Calculated properties

SrMnGe2O6 in No. 15; r2SCAN+U; Neel temperature: 12 K; mean field temperature: 17 K; Curie Weiss temperature: -19 K; magnon bandwidth: 1.9 meV; fastest magnon speed: 1.4 km/s; slowest magnon speed: 0.41 km/s
ε-zinc dihydroxide; r2SCAN meta-GGA; electrons per atom (filled shells, Zn 3d): 9.9; band centre from the valence band top (filled shells, Zn 3d): -3.68 eV; electrons per atom (filled shells, O 2p): 5.2; band centre from the valence band top (filled shells, O 2p): -2.84 eV; electrons per atom (filled shells, H 1s): 0.3; band centre from the valence band top (filled shells, H 1s): -5.64 eV
AgPdTeO6 in No. 163; r2SCAN meta-GGA; net moment: 0.11 μB per atom
Li2CoMn(PO4)2 in No. 11; r2SCAN+U; electron mass (along b): 14 m_e
C12H14N6O in No. 9; r2SCAN+rVV10; mean Bader basin volume (C): 10.5 Å³; mean Bader basin volume (H): 6.4 Å³; mean Bader basin volume (O): 13.1 Å³; mean Bader basin volume (N): 12.4 Å³
monoclinic cacodylic acid (C2H7AsO2); r2SCAN+rVV10 shifted to the HSE06 gap; refractive index at 589 nm (along b): 1.61; refractive index at 589 nm (at 7° from a): 1.63; refractive index at 589 nm (nearly perpendicular to the ab plane): 1.65
Cu18Ga in No. 148; r2SCAN meta-GGA; mean Bader charge (Cu): -0.01 e; mean Bader charge (Ga): 0.27 e
La4Zn3Ge in P4/mmm; r2SCAN meta-GGA; nearest neighbours (La–Ge): 3.16 Å; nearest neighbours (La–Zn): 3.25 Å
CuAuGa2Se4 in No. 121; r2SCAN meta-GGA; nearest neighbours (Cu–Se): 2.40 Å; nearest neighbours (Ga–Se): 2.45 Å; nearest neighbours (Au–Se): 2.58 Å
Rh3InC in Pm-3m; r2SCAN meta-GGA; interband ε2 (0.5 eV): 33; interband ε2 (0.75 eV): 52; interband ε2 (1 eV): 36; interband ε2 (1.25 eV): 32; interband ε2 (1.5 eV): 27; interband ε2 (2 eV): 24
TlSrNpBr6 in No. 163; r2SCAN+rVV10; calculated band gap: 1.91 eV
K3InSb2 in No. 72; r2SCAN+rVV10; hole mass (along c): 1.9 m_e; hole mass (along a): 3.4 m_e; hole mass (along b): 5.9 m_e